Simulation summary

Calculations on a freestanding (111)-oriented cubic Fm-3m ZrO2 thin film with a thickness of 5 cation layers (with 1 HF taken up on each face per 45 Å² cell) with LDA on r²SCAN+rVV10 geometries (remark: not checked against measurements; the film left that phase as it relaxed, and what it became depends on the search; the bare film was held to its symmetry) yield an energy change from the bare film (per HF taken up, negative if favorable) of -2.510 eV.